interstitial C near the interface of SiO2 on 4H-SiC(1-100) (5.7 Å into the amorphous SiO2 from interface 1, bonded to 1 O + 1 Si at charge +2, bonded to 1 O + 2 Si at charge -2) was studied in TASK (remark: one site in one model; includes a wider rearrangement of the stack; the defect moves or rebonds away from this site; the same calculation in HSE06 missed its lab check), where its U_eff (q = -1) equals 1.01 eV.
Within PBEsol on HSE06 geometries, the P–H complex (P(N)–H(i)) in α-gallium(III) nitride (spin-1/2 center with charge 0, near-Cs symmetry) (remark: this charge is never the stable one) is found to have an integrated spin density summed over all Ga sites of 0.27 electrons, an integrated spin density summed over all H sites of 0.32 electrons, an integrated spin density summed over all N sites of 0.25 electrons and an integrated spin density summed over all P sites of 0.15 electrons.
Within RPBE//r2SCAN+rVV10, the etch reaction MgCl2(s) + 2 Hhfac(g) → Mg(hfac)2(g) + 2 HCl(g) of periodic bulk crystal of MgCl2 (R-3m) (remark: only r2SCAN+rVV10 has a lab check's verdict) is found to have an overall reaction energy per atom removed of 0.38 eV.
Si–H bond scission by HF(aq) in the Si(GeH3)2(OH)–H cluster model of SiGe (3 extra explicit H2O, [etchant] = 1 M, associative pathway) was studied in ωB97M-V/C-PCM//B3LYP-D4 (remark: this method missed its lab check; the change with temperature is unreliable), where its log₁₀(k_TST/s⁻¹) per bond (80 °C, [etchant] = 1 M) equals 0.4.
Within HSE06 on r2SCAN geometries, an In atom (bonded to 6 O; 3.94 Å from the defect) at interstitial H (charge -1; as H on metal; nearest metals Ga at 1.6 Å, Zn at 1.8 Å, Zn at 2.5 Å, Ga at 2.6 Å and Zn at 2.7 Å) in non-crystalline InGaZnO4 formed by cooling at 3 kelvin per picosecond (remark: such values missed their lab check, which had only other elements; a learned potential made the glass; usually not the lowest form at this charge) is found to have a ¹¹⁵In NMR quadrupolar coupling parameter C_Q of -275 MHz.
Within RPBE at r2SCAN's lattice, the Si–H complex (Si(C)–H(i)) in 4H-silicon carbide (4H polytype, charge -1, Cs symmetry, local vibrational mode: the highest of 3, mainly a stretch of Si-H) is found to have a ν_harm of 1879 cm-1.
An O atom (bonded to 1 Ga and 2 Zn; 3.72 Å from the defect) at interstitial H (charge -1; as a hydroxyl; nearest metals Zn at 2.4 Å, Zn at 2.6 Å, Zn at 2.6 Å, Ga at 2.7 Å and In at 2.7 Å) in amorphous 1:1:4 indium-gallium-zinc oxide was studied in r2SCAN meta-GGA (remark: not checked against measurements; a learned potential made the glass; the structure isn't a minimum in HSE06; it may ionize in a larger cell; metals trap two of the electrons, and in HSE06 such forms are almost never as stable as charge +1; without the cell's charged background, about 0.2 eV higher per unit of positive charge; with the core hole its sign may differ), where its O 1s binding energy shift in the initial-state approximation, relative to the O mean in the pristine film equals -0.10 eV and its initial-state oxygen 1s core-electron binding energy minus that of the same atom without the defect equals -0.02 eV.
Ga on Ge's site next to a vacancy of Ge in diamond-cubic Ge (Fd-3m) (net spin 0 μB at charge -1 and 1 μB at charge -2) was studied in HISS (remark: the spin is unsure; such values missed their lab check), where its vertical transition energy for radiative electron capture, initial charge state -1 equals 0.47 eV, its vertical photoionization energy for electron emission from charge state -2 equals 0.63 eV, its vertical PL energy, valence band hole captured by the defect at q = -2 equals 0.43 eV and its vertical photoionisation energy for hole release from charge state -1 equals 0.59 eV.
The reaction RuO4 → RuO3* + O* at a full inhibitor layer of butanethiol (bound by BuSH → C4H9S* + ½ H2; 5.7 per nm²) on Ru(0001) (clean surface) (supercell area of 1.57 nm²) was studied in rev-vdW-DF2//r2SCAN+rVV10 (remark: not checked against measurements; the inhibitors move aside, over an unknown barrier), where its energy of the adsorbed products relative to the separated reactants equals -2.72 eV.
Within transition-state theory on rev-vdW-DF2//r2SCAN+rVV10, the reaction SiH2Cl2(g) → SiHCl2* + H* (dissociative adsorption) at two top atoms that surface each other across a trough (bare Si and bare Si) on H/Si(110) surface, H-covered everywhere but the reaction site (surface supercell of 1.25 nm²) (remark: r2SCAN+rVV10 missed its lab check on barriers; a barrierless path may exist) is found to have a log10 of the reaction rate per free site in s⁻¹ from the gas at 1 Torr and 400 °C of 3.8, a log10 of the reaction rate per free site in s⁻¹ from the gas at 1 Torr and 600 °C of 3.4, a log10 of the reaction rate per free site in s⁻¹ from the gas at 1 Torr and 800 °C of 3.2 and a log10 of the reaction rate per free site in s⁻¹ from the gas at 1 Torr and 1000 °C of 3.1.
Within RPBE ΔSCF on r2SCAN+rVV10 geometries, a surface Co atom (bonded to 9 Co, and to Si of the adsorbate; 0.1 Å below the adsorbate-free surface's top heavy atom) beside reacted Si2Cl6 (split into Cl3Si2 (on Co) and 3 × Cl (on Co)) on bare Co(0001) slab (adsorbate coverage of 1.19 per nm²) (remark: its lab check passed, but had no case like this; its calibration, in a metal, may not carry over; other products may be lower; about the mean of a spin-split line) is found to have an EB(Co 2p3/2) (EF = 0, calibrated to one experimental line) of 778.25 eV.
Within optB86b-vdW, a 5-layer stack of MoS2 in AbA BcB CaC BcB AbA stacking (site letters run upward through the stack, cations lowercase and anions uppercase) (remark: not checked against measurements) is found to have a lattice constant a (taken from the isolated layer and kept fixed) of 3.161 Å, an interlayer binding energy per van der Waals gap of 25.23 meV Å⁻², a Δφ (electrostatic potential in vacuum, above minus below) of 0.0 mV and a vertical 2D polarization (up is positive) of 0.000 pC/m.
Within transition-state theory on ωB97M-V//PBE0-D3(BJ), the gas-phase reaction LaI3 + H2O → LaI2(OH) + HI (remark: not checked against measurements; the saddle lies below the separated products; the reactants first form a complex; the barrier from the reactants' complex may be much higher) is found to have a decadic logarithm of the rate per molecule (s⁻¹) at T = 200 °C with 100 Pa of the co-reactant of 5.0, a decadic logarithm of the rate per molecule (s⁻¹) at T = 300 °C with 100 Pa of the co-reactant of 4.8 and a decadic logarithm of the rate per molecule (s⁻¹) at T = 400 °C with 100 Pa of the co-reactant of 4.7.
CH3C(CH2)CH3 adsorbed on Al-terminated RuAl(100) precovered with 1.9 tmm per nm² (1.07 nm² cell, tmm: trimethylenemethane) was studied in rev-vdW-DF2 (remark: this method missed its lab check on clean surfaces), where its adsorption energy E_ads (negative = bound) equals -0.72 eV and its adsorption energy difference from the bare surface (positive if weaker) equals 0.10 eV.
Within r2SCAN meta-GGA, a Zn atom (bonded to 4 O; 3.85 Å from the defect) at interstitial H (charge -1; as a hydroxyl; nearest metals Zn at 2.3 Å, Zn at 2.4 Å, Zn at 2.4 Å, Zn at 2.5 Å and In at 2.8 Å) in amorphous In-Zn mixed oxide with a molar In-to-Zn ratio of 1:5 (remark: such values missed their lab check; a learned potential made the glass; it may ionize in a larger cell; metals trap two of the electrons, and in HSE06 such forms are almost never as stable as charge +1) is found to have a ⁶⁷Zn NQCC (C_Q) of -20.0 MHz and an electric field gradient asymmetry parameter of 0.89.
Within r2SCAN-D4//ωB97X-D3(BJ), gaseous RuBr(CO)3 (name: bromotricarbonylruthenium) (remark: not checked against measurements) is found to have a VIE of 8.92 eV, an adiabatic ionization energy of 7.88 eV, an EA_v of 2.58 eV, an adiabatic electron affinity of 3.00 eV and a vertical electron detachment energy of the anion of 3.65 eV.
An O atom (bonded to 1 In and 2 Ga; 2.95 Å from the defect) at interstitial H (charge -1; as a hydroxyl; nearest metals Zn at 2.6 Å, Zn at 2.6 Å, Ga at 2.6 Å, Ga at 2.6 Å and In at 2.9 Å) in amorphous 1:1:2 indium-gallium-zinc oxide was studied in LAK on r2SCAN geometries (remark: such values missed their lab check; a learned potential made the glass; metals trap two of the electrons, and in HSE06 such forms are almost never as stable as charge +1; includes a lasting rearrangement of the glass), where its ¹⁷O quadrupole coupling C_Q (eQV_zz/h) equals 4.73 MHz.
the Ti(CH3)(NH2)Cl3 + H → Ti(NH2)Cl3 + CH4 reaction with all species adsorbed on N/Ti-terminated TiN(100) was studied in harmonic transition-state theory on optB88-vdW//rev-vdW-DF2 (remark: the same calculation in rev-vdW-DF2 missed its lab check on barriers), where its log10 of the forward reaction rate per site in s⁻¹ at unit coverages and 200 °C equals -2.0, its log10 of the forward reaction rate per site in s⁻¹ at unit coverages and 300 °C equals 0.4, its log10 of the forward reaction rate per site in s⁻¹ at unit coverages and 400 °C equals 2.2 and its log10 kb (s⁻¹ per site, unit coverages) at 300 °C equals -12.0.
Within r2SCAN ΔSCF, an In atom (neighbours O at 2.14, 2.14, 2.18, 2.23, 2.30 and 2.55 Å; nearest metal Ga at 3.12 Å) in amorphous In-Ga mixed oxide with a molar In-to-Ga ratio of 2:1 (defect-free quenched configuration #1) (remark: not checked against measurements; a learned potential made the glass) is found to have an In 3d core-level shift (CLS) from the mean In binding energy in the pristine film of -0.08 eV.
Within ωB97M-V//ωB97X-D3(BJ), gaseous GaH(NH2)⁻ (anion of: amidohydridogallium) is found to have a spin multiplicity of the ground state of 1.
Within transition-state theory on PBE0-D3(BJ), the gas-phase reaction Hf(OEt)4 + HF → HfF(OEt)3 + EtOH (remark: not checked against measurements; the reactants first form a complex; the barrier from the reactants' complex may be much higher) is found to have a decadic logarithm of the rate per molecule (s⁻¹) at T = 200 °C with 100 Pa of the co-reactant of 6.1, a decadic logarithm of the rate per molecule (s⁻¹) at T = 300 °C with 100 Pa of the co-reactant of 5.3 and a decadic logarithm of the rate per molecule (s⁻¹) at T = 400 °C with 100 Pa of the co-reactant of 4.7.
The reaction O-H* + SiMe3(NMe2) → O-SiMe3* + HNMe2 (SiMe3(NMe2) = (dimethylamino)trimethylsilane) on methylated a-SiO2 (SiOCH model) with 2.8 Si-CH3 and 1.4 OH per nm² (supercell area of 1.45 nm²) was studied in r2SCAN+rVV10 (remark: one patch of a glass that a learned potential made; the slab may have a lower form), where its qB(reacting O, TS) from Bader charge analysis equals -1.60 e, its qB(reacting H, TS) from Bader charge analysis equals 0.51 e, its qB(reacting Si, TS) from Bader charge analysis equals 2.98 e and its qB(reacting N, TS) from Bader charge analysis equals -1.35 e.
Within ωB97M(2)//PBE0-D3(BJ), the gas-phase reaction AlH2(iBu) → AlH + isobutane (remark: not checked against measurements) is found to have an enthalpy of activation at 298 K (one step) of 307.7 kJ/mol.
Within one-shot HSE06 on r2SCAN+rVV10 orbitals and geometries, a (001) slab in vacuum with 6 cation layers cleaved from bulk θ-Al2O3 (space group C2/m) (orientation referred to a 11.8 Å × 2.9 Å × 5.6 Å cell, 2×1 periodic cell, after adsorption of 1 H2O per 34 Å² on each face) (remark: not checked against measurements; sensitive to the arrangement of H; the k-mesh can miss a band edge) is found to have an Eea relative to the bulk conduction-band edge (mean of both sides) of 1.27 eV.